First-principles data

Q: What does r2SCAN meta-GGA give for the Pd4GaSi(102) surface (No. 62)?
A: The specific surface energy is 1.51 J/m^2.

Q: What does r²SCAN+rVV10 give for the Pd2AuBi(111) surface (No. 123)?
A: The specific surface energy is 0.84 J/m^2.